Relaxed structures from a DFT study of C on Si's site next to interstitial H in SiO2 (P3221)

They can include metastable forms and reference structures, such as a clean host or a free molecule. Learned potentials proposed many of the starting structures, and made any amorphous part.

A periodic cell (CHO96Si47, charge -1), relaxed in HSE06:
145
Lattice="-12.2981 4.2602 0 -2.4596 -12.7805 0 7.3788 4.2602 10.8321" pbc="T T T"
Si -6.071 -10.58 0.006
Si -3.574 -6.288 0.019
Si -6.095 -2.044 0.044
Si -1.092 -1.941 0.113
Si -8.548 2.31 0.063
O -6.874 -5.929 0.463
O -4.591 -10.363 0.591
O -2.098 -6.067 0.611
O -11.94 -5.783 0.56
O -9.505 -1.784 0.633
O -7.034 2.465 0.59
O -4.642 -1.762 0.679
O -12.018 2.672 0.885
O -9.37 -6.201 1.096
O -2.094 -10.935 1.158
O -4.538 -6.78 1.219
O -11.951 -2.497 1.181
O -7.088 -2.539 1.22
O -2.161 -2.465 1.199
O -4.598 1.718 1.186
O -9.543 1.957 1.282
Si -10.889 -6.504 1.619
Si -6.037 -6.469 1.73
Si -3.568 -10.769 1.771
O -11.163 -8.011 1.767
Si -1.114 -6.52 1.806
Si -8.556 -2.27 1.842
Si -3.613 -2.215 1.835
Si -6.071 1.998 1.786
Si -10.963 2.141 2.009
O -6.687 -7.814 2.324
O -1.639 -7.874 2.483
O -9.133 -3.604 2.515
O -4.104 -3.595 2.496
O -6.609 0.634 2.451
O -1.611 0.649 2.473
O -11.466 0.674 2.495
O -3.582 -9.598 2.881
O -6.005 -5.357 2.9
O -1.066 -5.355 2.917
O -5.991 3.122 2.932
O -10.953 -5.514 2.955
O -8.494 -1.106 2.957
O -3.538 -1.065 2.963
H -9.572 4.495 3.142
O 1.339 -1.238 3.378
Si -7.555 -8.466 3.517
Si -2.555 -8.59 3.598
Si -10.085 -4.338 3.602
Si -5.058 -4.264 3.604
Si -0.12 -4.253 3.611
Si -7.559 0.031 3.602
Si -2.567 0.041 3.624
C 2.096 -0.195 3.922
O -8.493 -7.367 4.211
O -8.478 1.188 4.239
O -11.051 -3.228 4.286
O -5.978 -3.133 4.285
O -1.06 -3.132 4.277
O -3.483 1.187 4.287
O -3.43 -7.49 4.383
O 1.208 0.734 4.45
O -1.599 -9.405 4.599
O -4.093 3.728 4.635
O -4.13 -4.966 4.715
O 0.759 -4.954 4.768
O -9.125 -4.898 4.786
O -6.636 -0.619 4.755
O -1.66 -0.631 4.772
O -9.389 3.608 4.963
Si -8.568 -6.276 5.39
Si -3.605 -6.297 5.447
Si 1.23 -6.348 5.423
Si -6.092 -1.983 5.409
Si -1.152 -2.008 5.427
Si 1.291 2.041 5.394
Si -8.663 2.255 5.433
Si -3.624 2.378 5.366
O -7.105 -6.029 6.021
O -9.597 -1.865 6.038
O 2.739 2.327 6.044
O -2.192 2.701 6.031
O -2.187 -5.981 6.134
O -4.651 -1.687 6.061
O -7.219 2.605 6.075
O 0.258 -1.795 6.161
O -2.209 -2.517 6.533
O -4.704 1.945 6.488
O 0.234 -6.793 6.619
O -4.649 -6.734 6.592
O 2.725 -2.663 6.598
O -7.102 -2.494 6.555
O 0.239 1.823 6.601
O -7.069 5.964 6.57
Si -6.114 -6.485 7.209
Si -8.556 -2.258 7.201
Si -3.646 -2.251 7.192
Si 3.774 1.942 7.215
Si -6.148 2.129 7.186
Si -1.23 2.099 7.178
Si -1.204 -6.516 7.294
Si 1.302 -2.317 7.267
O -1.889 0.714 7.651
O -4.211 -3.631 7.779
O -6.606 0.725 7.835
O 3.28 -7.878 7.922
O 0.773 -3.679 7.931
O -4.147 4.916 7.87
O -1.786 -7.864 7.953
O 3.299 0.599 7.954
O -6.085 -5.346 8.349
O 3.815 -5.329 8.283
O 3.869 3.117 8.323
O -3.521 -1.18 8.389
O 1.447 -1.181 8.403
O -1.152 3.115 8.427
O -6.054 3.226 8.372
O -1.104 -5.405 8.451
Si -2.576 0.009 8.921
Si 2.323 -8.545 9.032
Si -5.079 -4.255 8.99
Si -7.533 0.036 8.968
Si -0.157 -4.281 9.096
Si 2.342 -0.033 9.083
Si -0.229 4.246 9.117
Si -5.038 4.28 9.051
O 1.343 -7.437 9.673
O -5.942 -3.115 9.713
O -1.062 -3.127 9.745
O 3.822 -3.118 9.665
O -3.503 1.048 9.718
O 1.388 1.091 9.725
O -1.373 -0.531 9.838
O -5.843 5.436 9.822
O -1.174 5.306 9.861
O -4.077 -4.957 10.013
O -6.607 -0.624 10.096
O -4.089 3.555 10.125
O 0.791 -4.928 10.226
O 0.753 3.576 10.208
O 5.71 3.63 10.205
O 3.274 -0.634 10.253
Si -0.996 -1.831 10.71
Si -5.994 -1.935 10.821
Si -3.577 2.207 10.828

A periodic cell (CHO96Si47, charge +1), relaxed in HSE06:
145
Lattice="-12.2981 4.2602 0 -2.4596 -12.7805 0 7.3788 4.2602 10.8321" pbc="T T T"
Si -3.582 -6.275 0.036
Si -6.08 -2.034 0
Si -1.131 -1.946 0.081
O -6.953 -5.964 0.527
O -4.612 -10.32 0.566
O -2.114 -6.011 0.636
O -9.516 -1.779 0.614
O -4.623 -1.777 0.634
O -7.079 2.456 0.597
O -11.983 -6.075 0.679
O -12.029 2.639 0.852
O -2.159 -11.003 1.149
O -4.557 -6.744 1.234
O -9.412 -6.517 1.173
O -11.962 -2.509 1.162
O -7.075 -2.527 1.173
O -2.16 -2.492 1.19
O -4.605 1.803 1.184
O -9.536 1.897 1.237
Si -3.631 -10.775 1.755
Si -10.894 -6.468 1.791
Si -6.051 -6.475 1.766
Si -1.116 -6.506 1.8
Si -8.534 -2.258 1.799
Si -3.628 -2.255 1.809
Si -6.077 2.022 1.78
Si -10.966 2.074 1.91
O -11.192 -7.959 2.369
O -6.647 -7.846 2.365
O -1.691 0.647 2.448
O -1.65 -7.873 2.455
O -9.079 -3.599 2.495
O -4.136 -3.634 2.455
O -6.562 0.663 2.483
O 0.849 -3.539 2.595
H -7.927 4.331 2.569
O -3.591 -9.616 2.874
O -6.044 -5.367 2.937
O -1.027 -5.364 2.935
O -8.469 -1.091 2.914
O -6.101 3.222 2.879
O -10.943 -5.382 2.984
O -3.571 -1.12 2.954
O 1.449 -1.076 3.187
Si -7.555 -8.465 3.536
Si -2.569 -8.586 3.562
Si -5.067 -4.274 3.604
Si -10.015 -4.24 3.642
Si -7.524 0.01 3.594
Si -2.636 0.018 3.596
Si -0.145 -4.246 3.666
C 1.944 -0.325 4.081
O -8.495 -7.35 4.215
O -8.47 1.18 4.212
O -10.964 -3.122 4.306
O -5.967 -3.13 4.29
O -1.111 -3.121 4.285
O 1.375 0.797 4.282
O -3.579 1.137 4.262
O -3.428 -7.511 4.381
O -1.579 -9.424 4.537
O -4.122 -4.974 4.703
O -1.682 -0.61 4.74
O -4.154 3.658 4.658
O -9.085 -4.869 4.803
O 0.755 -4.884 4.836
O -6.645 -0.63 4.777
O -9.362 3.597 4.819
Si -8.541 -6.256 5.405
Si -3.591 -6.302 5.432
Si -6.091 -2 5.429
Si -1.201 -1.984 5.424
Si 1.32 2.096 5.392
Si -8.63 2.188 5.435
Si -3.67 2.302 5.372
Si 1.272 -6.271 5.474
O -7.077 -6.041 6.03
O 2.753 2.327 6.041
O -2.221 2.555 6.03
O -2.159 -5.985 6.094
O -9.566 -1.765 6.101
O -4.653 -1.703 6.09
O 0.264 -1.729 6.063
O -7.232 2.608 6.083
O 0.226 1.683 6.478
O -4.735 1.881 6.507
O -4.619 -6.758 6.587
O 0.271 -6.767 6.639
O 2.664 -2.596 6.551
O -7.1 -2.514 6.574
O -2.197 -2.468 6.584
O -7.064 5.98 6.566
Si -6.082 -6.521 7.206
Si -8.54 -2.261 7.244
Si 1.232 -2.283 7.235
Si -3.654 -2.248 7.232
Si 3.789 1.939 7.233
Si -1.217 1.992 7.156
Si -6.159 2.107 7.216
Si -1.191 -6.513 7.268
O -1.782 0.609 7.742
O -4.176 -3.649 7.82
O -1.749 -7.891 7.886
O 3.239 -7.892 7.905
O 0.686 -3.652 7.853
O 3.279 0.569 7.898
O -6.648 0.715 7.856
O -4.133 4.878 7.855
O -1.075 3.062 8.349
O -6.04 -5.402 8.367
O -1.146 -5.414 8.444
O 3.864 -5.39 8.385
O -3.56 -1.18 8.435
O 1.389 -1.167 8.378
O 3.848 3.096 8.351
O -6.06 3.218 8.38
Si 2.294 -8.537 9.038
Si -5.081 -4.276 8.997
Si -7.503 0.009 9.035
Si -2.611 -0.002 8.982
Si -0.192 4.217 9.042
Si -5.048 4.289 9.042
Si -0.198 -4.27 9.053
Si 2.323 -0.038 9.051
O 1.311 -7.427 9.673
O 3.845 -3.157 9.734
O -5.99 -3.147 9.687
O -1.099 -3.115 9.712
O -3.54 1.117 9.661
O 1.382 1.108 9.67
O -1.166 5.297 9.747
O -5.871 5.467 9.762
O -4.117 -4.927 10.114
O -6.519 -0.63 10.146
O -1.555 -0.554 10.066
O 0.782 -4.894 10.166
O 3.249 -0.654 10.211
O -4.118 3.61 10.167
O 0.765 3.596 10.179
O 5.686 3.652 10.219
Si 1.291 -6.278 10.805
Si -6.049 -2.013 10.83
Si -1.061 -1.906 10.778
Si -3.596 2.236 10.816
Si -1.173 6.501 10.819

A periodic cell (CHO96Si47, net moment 1 μB), relaxed in HSE06:
145
Lattice="-12.2981 4.2602 0 -2.4596 -12.7805 0 7.3788 4.2602 10.8321" pbc="T T T"
Si -6.072 -10.565 0.003
Si -3.566 -6.284 0.026
Si -6.065 -2.029 0.014
Si -8.546 2.247 0.025
Si -1.103 -1.968 0.073
O -6.926 -5.949 0.531
O -4.602 -10.345 0.607
O -11.944 -6.013 0.598
O -2.099 -6.039 0.634
O -9.508 -1.792 0.605
O -7.055 2.457 0.596
O -4.614 -1.766 0.658
O -11.996 2.595 0.806
O -9.399 -6.479 1.122
O -2.126 -10.951 1.154
O -4.545 -6.768 1.216
O -11.949 -2.518 1.171
O -7.067 -2.531 1.178
O -2.146 -2.494 1.184
O -4.603 1.743 1.186
O -9.521 1.89 1.26
Si -10.89 -6.475 1.729
Si -3.591 -10.774 1.785
Si -6.033 -6.484 1.763
Si -1.103 -6.51 1.81
Si -8.532 -2.272 1.795
Si -3.601 -2.244 1.818
Si -6.073 1.997 1.786
Si -10.953 2.128 1.951
O -11.251 -7.97 2.172
O -6.649 -7.843 2.363
O -1.633 -7.869 2.482
O -9.075 -3.626 2.47
O -4.109 -3.622 2.473
O -6.591 0.633 2.46
O -1.628 0.641 2.482
O 0.875 -3.544 2.573
O -3.571 -9.61 2.899
O -6 -5.379 2.936
O -1.02 -5.349 2.923
O -8.476 -1.125 2.927
O -6.029 3.152 2.917
O -10.921 -5.428 2.965
O -3.535 -1.104 2.956
H -8.47 4.474 3.014
O 1.362 -1.003 3.114
Si -7.543 -8.482 3.539
Si -2.556 -8.576 3.596
Si -10.009 -4.272 3.616
Si -5.045 -4.272 3.61
Si -0.114 -4.234 3.642
Si -7.54 -0.004 3.593
Si -2.596 0.023 3.617
O -8.495 -7.371 4.215
C 1.789 -0.413 4.242
O -8.476 1.134 4.24
O -10.957 -3.147 4.275
O -5.964 -3.141 4.288
O -1.077 -3.114 4.276
O 1.459 0.895 4.264
O -3.534 1.163 4.258
O -3.442 -7.48 4.367
O -1.592 -9.369 4.615
O -9.19 3.624 4.597
O -4.109 -4.954 4.728
O -4.117 3.688 4.672
O -9.072 -4.884 4.782
O 0.76 -4.907 4.817
O -6.631 -0.645 4.756
O -1.694 -0.625 4.786
Si -8.544 -6.272 5.398
Si -3.59 -6.295 5.443
Si 1.272 -6.297 5.444
Si -6.096 -2.006 5.423
Si -1.214 -2.013 5.442
Si 1.331 2.082 5.379
Si -8.615 2.277 5.358
Si -3.637 2.323 5.373
O -7.08 -6.052 6.029
O -7.189 2.612 6.028
O -2.193 2.591 6.035
O -2.159 -5.992 6.109
O -9.57 -1.795 6.081
O -4.674 -1.698 6.106
O 2.741 2.384 6.086
O 0.179 -1.773 6.195
O -2.254 -2.554 6.539
O 2.675 -2.472 6.503
O 0.246 1.693 6.506
O -4.705 1.883 6.501
O -4.621 -6.751 6.595
O 0.272 -6.801 6.607
O -7.107 -2.526 6.562
O -7.069 5.986 6.564
Si -6.089 -6.529 7.211
Si -8.546 -2.269 7.23
Si -3.672 -2.273 7.229
Si 3.784 1.949 7.236
Si -1.192 2.011 7.158
Si -6.152 2.104 7.173
Si -1.169 -6.515 7.267
Si 1.27 -2.272 7.258
O -1.802 0.637 7.724
O -4.217 -3.66 7.826
O -6.648 0.709 7.812
O -1.735 -7.87 7.921
O 3.25 -7.899 7.905
O 0.84 -3.679 7.902
O 3.292 0.57 7.902
O -4.134 4.864 7.85
O -6.06 -5.419 8.38
O -1.074 -5.392 8.415
O 3.854 -5.383 8.357
O -3.524 -1.203 8.424
O 1.411 -1.17 8.422
O -1.065 3.074 8.365
O 3.871 3.082 8.379
O -6.062 3.198 8.357
Si 2.319 -8.548 9.048
Si -5.098 -4.294 9.015
Si -7.501 0.014 8.996
Si -2.593 -0.008 8.966
Si -5.055 4.265 9.03
Si -0.119 -4.271 9.056
Si 2.348 -0.033 9.064
Si -0.185 4.228 9.065
O 1.345 -7.432 9.681
O -6.005 -3.162 9.702
O -1.025 -3.1 9.68
O 3.858 -3.147 9.704
O -3.537 1.079 9.677
O 1.413 1.115 9.688
O -5.888 5.435 9.75
O -1.158 5.301 9.775
O -1.496 -0.543 10.017
O -4.112 -4.937 10.111
O -6.518 -0.629 10.101
O -4.123 3.576 10.146
O 0.797 -4.914 10.213
O 3.281 -0.644 10.225
O 0.777 3.599 10.194
O 5.719 3.639 10.218
Si -1.023 -1.892 10.749
Si -6.031 -1.994 10.813
Si -3.591 2.216 10.814

A periodic cell (CHO96Si47, charge +1), relaxed in HSE06:
145
Lattice="-12.2981 4.2602 0 -2.4596 -12.7805 0 7.3788 4.2602 10.8321" pbc="T T T"
Si -8.538 -6.29 -0.001
Si -3.611 -6.284 0.014
Si -10.968 -1.975 0.009
Si -8.562 2.293 0.019
O -4.673 -10.29 0.588
O -7.063 -6.095 0.61
O -2.149 -6.009 0.623
O -4.636 -1.725 0.634
O -12.011 2.512 0.647
O -2.275 -11.269 0.748
O -9.528 -1.752 0.675
O -7.12 2.56 0.673
O -11.951 -5.876 0.769
H -12.114 -4.936 0.891
O -12 -2.518 1.134
O -2.18 -2.482 1.136
O -9.56 1.732 1.148
O -4.667 1.778 1.146
O -9.511 -6.802 1.181
O -4.6 -6.767 1.186
O -7.075 -2.522 1.153
Si -3.648 -10.831 1.683
Si -6.073 -6.538 1.802
Si -1.144 -6.476 1.791
Si -8.518 -2.274 1.818
Si -3.632 -2.238 1.784
Si -11.004 2.002 1.804
Si -6.109 2.037 1.82
Si -10.936 -6.521 1.871
O -11.517 -7.907 2.437
O -1.627 -7.865 2.435
O -4.146 -3.62 2.425
O -1.636 0.592 2.392
O -6.556 -7.914 2.484
O -9.048 -3.65 2.467
O 0.766 -3.629 2.451
O -6.622 0.655 2.462
O -3.326 -9.733 2.783
O -6.031 -5.381 2.922
O -1.101 -5.364 2.942
O -3.547 -1.114 2.94
O -8.44 -1.161 2.978
O 1.397 -1.148 2.968
O -6.01 3.149 2.982
O -10.833 -5.465 3.081
Si -2.544 -8.551 3.563
Si -7.525 -8.503 3.634
Si -5.063 -4.277 3.577
Si -0.17 -4.235 3.611
Si -7.526 -0.008 3.62
Si -2.598 0.013 3.577
Si -9.95 4.233 3.622
Si -9.953 -4.253 3.658
O -3.569 -7.503 4.236
O -8.439 -7.327 4.248
O -10.959 -3.13 4.224
O -3.5 1.197 4.186
O -5.974 -3.149 4.273
O -1.114 -3.105 4.253
O -8.479 1.098 4.291
O 1.401 1.095 4.282
O -1.624 -9.173 4.72
O -4.112 -4.962 4.684
O 0.749 -4.881 4.764
O -9.018 -4.819 4.845
O -6.576 -0.635 4.765
O -1.694 -0.605 4.756
O -8.993 3.608 4.765
O -4.179 3.636 4.821
Si -3.617 -6.333 5.361
Si 1.271 -6.269 5.379
Si -8.52 -6.236 5.433
Si -6.071 -2.017 5.41
Si -1.185 -1.987 5.41
Si -8.54 2.218 5.447
Si -3.624 2.244 5.412
Si 1.328 2.242 5.414
O -2.151 -6.104 5.982
O -9.544 -1.796 5.968
O 0.268 -1.738 6.047
O -7.067 -6.005 6.081
O -4.637 -1.756 6.085
O -2.175 2.485 6.066
O 2.779 2.484 6.059
O -7.103 2.368 6.158
O -4.618 1.668 6.55
O 0.308 -6.756 6.576
O -4.61 -6.735 6.572
O -7.09 -2.516 6.565
O -2.187 -2.49 6.575
O 2.716 -2.499 6.586
O 0.302 1.809 6.577
O -7.063 6.008 6.576
Si -8.572 -2.289 7.139
Si -6.058 -6.496 7.229
Si -1.166 -6.532 7.185
Si -3.62 -2.204 7.245
Si 1.259 -2.241 7.212
Si -1.15 2.038 7.229
Si 3.775 1.971 7.215
Si -6.031 1.93 7.274
O 0.739 -3.622 7.848
O -1.658 -7.899 7.872
O 3.216 -7.891 7.858
O 3.249 0.59 7.851
O -1.614 0.657 7.912
O -4.097 4.916 7.903
O -4.175 -3.534 7.978
O -6.476 0.557 8.042
O -1.148 -5.376 8.311
O 3.762 -5.377 8.26
O -6.016 -5.343 8.382
O -3.525 -1.065 8.37
O 1.331 -1.123 8.369
O -5.925 3.094 8.381
O 3.838 3.082 8.383
O -1.117 3.185 8.364
Si 2.289 -8.541 9.011
Si -0.208 -4.258 8.984
Si -7.588 -0.08 8.999
Si -2.565 0.029 9.047
Si 2.301 -0.012 9.009
Si -5.039 4.267 9.037
Si -0.162 4.298 9.025
Si -5.098 -4.234 9.069
O -1.063 5.488 9.646
O 1.334 -7.422 9.664
O -1.14 -3.131 9.652
O -6.139 -3.029 9.66
O 1.401 1.145 9.669
O -3.514 1.163 9.688
O -6.002 5.391 9.67
O 3.878 -3.226 9.763
O 0.728 -4.909 10.128
O 3.236 -0.69 10.138
O -6.879 -1.028 10.227
O -1.675 -0.633 10.218
O 0.734 3.64 10.194
O 5.723 3.647 10.157
O -4.113 3.667 10.215
O -4.242 -4.824 10.279
C -6.718 -2.271 10.496
Si 1.23 -6.279 10.79
Si 1.292 2.266 10.823
Si 6.218 2.259 10.82

A periodic cell (CHO96Si47, net moment 1 μB), relaxed in HSE06:
145
Lattice="-12.2981 4.2602 0 -2.4596 -12.7805 0 7.3788 4.2602 10.8321" pbc="T T T"
Si -3.574 -6.277 0.026
Si -6.087 -2.038 0.026
Si -8.55 2.271 0.041
Si -1.111 -1.949 0.096
O -6.9 -5.93 0.497
O -4.597 -10.357 0.576
O -2.102 -6.043 0.627
O -11.957 -5.903 0.595
O -9.509 -1.782 0.632
O -7.056 2.46 0.607
O -4.633 -1.764 0.661
O -12.024 2.649 0.868
O -9.39 -6.34 1.095
O -2.114 -10.96 1.15
O -4.542 -6.767 1.222
O -11.954 -2.502 1.184
O -7.079 -2.535 1.202
O -2.162 -2.48 1.193
O -4.602 1.74 1.173
O -9.542 1.947 1.281
Si -6.036 -6.472 1.749
Si -10.876 -6.415 1.686
Si -3.592 -10.776 1.762
Si -1.116 -6.519 1.811
Si -8.54 -2.263 1.828
Si -3.618 -2.229 1.825
Si -6.066 1.999 1.79
O -11.099 -7.962 2.027
Si -10.98 2.094 1.973
O -6.673 -7.827 2.334
O -1.639 -7.889 2.466
O -9.102 -3.606 2.508
O -4.118 -3.608 2.481
O 0.826 -3.603 2.509
O -6.587 0.633 2.461
O -1.631 0.641 2.461
H -9.229 4.58 2.779
O -3.586 -9.609 2.874
O -6.014 -5.366 2.923
O -1.061 -5.377 2.946
O -6.005 3.138 2.927
O -10.946 -5.435 2.976
O -8.479 -1.107 2.951
O -3.547 -1.085 2.96
O 1.344 -1.225 3.326
Si -7.548 -8.468 3.526
Si -2.561 -8.593 3.582
Si -10.04 -4.278 3.638
Si -5.057 -4.268 3.609
Si -0.136 -4.258 3.633
Si -7.537 0.019 3.605
Si -2.588 0.033 3.612
C 2.043 -0.26 3.965
O -8.484 -7.354 4.209
O -8.468 1.181 4.231
O -11.005 -3.171 4.303
O -5.971 -3.135 4.293
O -1.073 -3.12 4.273
O -3.511 1.178 4.267
O -3.427 -7.496 4.373
O 1.272 0.772 4.351
O -1.596 -9.416 4.578
O -4.119 -4.966 4.714
O -4.102 3.716 4.651
O -9.102 -4.886 4.804
O 0.759 -4.915 4.802
O -6.628 -0.624 4.769
O -1.667 -0.62 4.764
O -9.357 3.609 4.894
Si -8.548 -6.273 5.401
Si -3.593 -6.301 5.437
Si -6.084 -1.992 5.424
Si -1.163 -1.996 5.425
Si 1.303 2.052 5.384
Si -8.641 2.236 5.429
Si -3.632 2.355 5.363
Si 1.253 -6.302 5.454
O -7.089 -6.032 6.037
O 2.749 2.313 6.029
O -2.191 2.648 6.023
O -2.169 -5.988 6.115
O -9.577 -1.813 6.068
O 0.268 -1.763 6.123
O -4.645 -1.705 6.085
O -7.215 2.614 6.072
O -4.707 1.921 6.49
O 0.256 -6.777 6.635
O -4.629 -6.749 6.587
O 2.711 -2.627 6.58
O -7.095 -2.501 6.57
O -2.193 -2.501 6.555
O 0.24 1.756 6.554
O -7.065 5.962 6.565
Si -6.09 -6.505 7.212
Si -8.545 -2.258 7.222
Si -3.635 -2.257 7.216
Si 3.781 1.934 7.215
Si -6.144 2.122 7.189
Si -1.219 2.058 7.165
Si -1.195 -6.513 7.285
Si 1.283 -2.303 7.253
O -1.854 0.678 7.681
O -4.172 -3.648 7.814
O -6.621 0.721 7.83
O -1.767 -7.871 7.931
O 3.267 -7.885 7.912
O 0.753 -3.676 7.889
O 3.288 0.582 7.927
O -4.132 4.895 7.867
O 3.838 -5.353 8.332
O 3.86 3.105 8.322
O -6.044 -5.38 8.367
O -1.122 -5.403 8.448
O -3.525 -1.187 8.417
O 1.425 -1.182 8.402
O -1.117 3.095 8.394
O -6.048 3.217 8.373
Si -2.588 0.01 8.944
Si 2.312 -8.546 9.027
Si -5.068 -4.267 9.002
Si -7.52 0.036 8.986
Si -5.038 4.279 9.047
Si -0.16 -4.278 9.07
Si 2.335 -0.035 9.071
Si -0.213 4.236 9.087
O 1.331 -7.437 9.664
O -5.96 -3.123 9.694
O -1.055 -3.112 9.715
O 3.836 -3.122 9.686
O -3.522 1.069 9.708
O 1.387 1.102 9.701
O -1.176 5.307 9.811
O -5.856 5.442 9.793
O -1.43 -0.521 9.928
O -4.099 -4.925 10.101
O -6.566 -0.611 10.11
O -4.098 3.576 10.146
O 0.794 -4.918 10.197
O 3.266 -0.634 10.24
O 0.753 3.588 10.202
O 5.7 3.633 10.204
Si -1 -1.851 10.718
Si 1.303 -6.31 10.819
Si -6.028 -1.959 10.808
Si -3.585 2.219 10.831

A periodic cell (CHO96Si47, charge -1), relaxed in HSE06:
145
Lattice="-12.2981 4.2602 0 -2.4596 -12.7805 0 7.3788 4.2602 10.8321" pbc="T T T"
Si -6.108 -10.498 0.023
Si -8.505 -6.267 0.01
Si -3.586 -6.316 0.018
Si -10.974 -1.994 0.004
Si -6.069 -2.02 0.02
Si -1.166 -2.028 0.001
H -12.581 -5.669 0.332
O -7.016 -6.057 0.597
O -2.134 -6.024 0.647
O -11.646 -5.703 0.567
O -9.515 -1.761 0.643
O -12.013 2.471 0.646
O -4.62 -1.764 0.663
O -7.112 2.522 0.671
O -4.734 -10.173 0.762
O -2.235 -11.034 0.862
O -4.679 1.747 1.144
O -9.552 1.756 1.144
O -9.435 -6.766 1.227
O -4.58 -6.764 1.209
O -11.972 -2.459 1.179
O -7.073 -2.515 1.182
O -2.166 -2.525 1.169
Si -3.578 -10.792 1.702
Si -10.935 -6.462 1.771
Si -6.055 -6.522 1.805
Si -1.133 -6.495 1.816
Si -8.534 -2.271 1.814
Si -3.61 -2.253 1.819
Si -10.994 2.015 1.802
Si -6.105 2.018 1.82
O -11.571 -7.843 2.323
O -1.646 0.619 2.409
O -6.591 -7.881 2.478
O -1.632 -7.861 2.486
O -9.068 -3.642 2.464
O -4.138 -3.618 2.483
O 0.8 -3.616 2.479
O -6.618 0.639 2.472
O -3.378 -9.746 2.928
O -6.022 -5.374 2.94
O 1.392 -1.118 2.949
O -1.095 -5.355 2.954
O -8.471 -1.146 2.964
O -3.533 -1.115 2.954
O -6.006 3.14 2.978
O -10.849 -5.492 3.068
Si -9.948 4.295 3.539
Si -2.555 -8.556 3.605
Si -7.532 -8.502 3.63
Si -9.98 -4.276 3.638
Si -5.071 -4.271 3.623
Si -0.151 -4.239 3.618
Si -7.544 -0.008 3.62
Si -2.586 0.031 3.575
O -10.985 -3.159 4.222
O -3.523 1.174 4.214
O -3.556 -7.474 4.273
O -8.458 -7.361 4.287
O -5.992 -3.149 4.314
O -1.086 -3.105 4.268
O -8.485 1.121 4.267
O 1.43 1.141 4.258
O -4.127 -4.951 4.738
O -8.964 3.656 4.66
O -1.618 -9.136 4.785
O 0.767 -4.899 4.766
O -9.021 -4.837 4.811
O -6.611 -0.642 4.768
O -1.699 -0.607 4.765
O -4.148 3.642 4.79
Si -3.62 -6.323 5.406
Si 1.289 -6.294 5.377
Si -8.522 -6.233 5.441
Si -6.088 -2.003 5.449
Si -1.208 -1.989 5.426
Si -3.629 2.25 5.411
Si -8.539 2.28 5.386
Si 1.333 2.251 5.419
O -9.52 -1.849 5.93
O -2.157 -6.081 6.032
O -7.06 -6.009 6.069
O -4.642 -1.715 6.083
O 0.227 -1.726 6.098
O -7.106 2.459 6.093
O -2.184 2.479 6.08
O 2.766 2.488 6.103
O 2.7 -2.42 6.515
O -4.647 1.72 6.542
O 0.292 1.752 6.547
O -4.618 -6.756 6.596
O 0.312 -6.757 6.576
O -7.086 -2.485 6.616
O -2.226 -2.523 6.556
O -7.065 6.055 6.606
Si -6.069 -6.493 7.248
Si -1.147 -6.522 7.209
Si -8.577 -2.242 7.186
Si 1.271 -2.225 7.215
Si -6.082 1.958 7.241
Si -1.149 1.996 7.219
Si -3.657 -2.238 7.251
Si 3.782 2.026 7.265
O 3.189 -7.879 7.824
O -1.638 -7.891 7.897
O -4.243 -3.574 7.911
O 0.78 -3.609 7.869
O -6.562 0.602 7.945
O -1.636 0.629 7.903
O 3.282 0.636 7.911
O -4.13 4.899 7.877
O 3.657 -5.227 8.158
O -1.1 -5.367 8.331
O -6.033 -5.381 8.405
O -3.504 -1.11 8.379
O 1.377 -1.114 8.375
O -5.972 3.11 8.366
O -1.059 3.134 8.357
O 3.834 3.155 8.408
Si 2.337 -8.486 9.046
Si -0.17 -4.242 9.01
Si -7.564 -0.119 9.008
Si 2.339 -0.016 9.045
Si -5.056 4.252 9.025
Si -0.129 4.255 9.034
Si -5.151 -4.208 9.102
Si -2.578 0.001 9.06
O 1.4 -7.363 9.711
O 3.886 -3.21 9.746
O -1.106 -3.106 9.658
O 1.403 1.11 9.71
O -3.514 1.153 9.68
O -6.014 5.361 9.686
O -1.065 5.379 9.691
O -5.984 -3.151 9.911
O -6.722 -1.032 10.026
O -4.12 -4.901 10.142
O 0.729 -4.881 10.18
C -7.176 -2.446 10.222
O 3.261 -0.691 10.178
O -1.625 -0.613 10.208
O -4.11 3.642 10.181
O 0.787 3.608 10.191
O 5.687 3.593 10.183
Si -1.168 6.526 10.822
